DFT results

silicon carbide [#216], Cr_Si at the Si core of the 90° Shockley partial dislocation, Burgers vector 1/6⟨112⟩, line along ⟨110⟩, glide plane (111), core structure: glide set, with the double-period reconstruction, one defect per 12.3 Å of line
functional: HSE06 on r²SCAN geometries
remark: the same calculation in r2SCAN missed its lab check in Si
segregation energy to the dislocation with EF at VBM + 0.64 eV, sign chosen so that positive means attraction: 1.66 eV
segregation energy to the dislocation with EF at VBM + 2.23 eV, sign chosen so that positive means attraction: 1.15 eV

silicon [#227], vanadium interstitial at the 30° Shockley partial, Burgers vector 1/6⟨112⟩, line along ⟨110⟩, glide plane (111), core structure: glide set, with its core atoms paired along the line, one defect per 15.4 Å of line
functional: HSE06 on r²SCAN geometries
remark: the same calculation in r2SCAN missed its lab check
segregation energy to the dislocation with EF at VBM + 0.16 eV, sign chosen so that positive means attraction: 0.15 eV
segregation energy to the dislocation with EF at VBM + 1.11 eV, sign chosen so that positive means attraction: 0.25 eV

gallium(III) arsenide [#216], F_i at the Ga core of the Lomer edge dislocation, Burgers vector 1/2⟨110⟩, line along ⟨110⟩, glide plane (001), core structure: 5/7 ring, one defect per 16.0 Å of line
functional: r2SCAN
remark: this method missed its lab check in Si; the clean dislocation would itself be charged; includes the potential of a charged line, which depends on the cell; the crystal between the cell's cores is strongly sheared
defect–dislocation binding energy (>0 attractive), Fermi level 47% up the band gap, core charge +1, bulk charge -1: 1.80 eV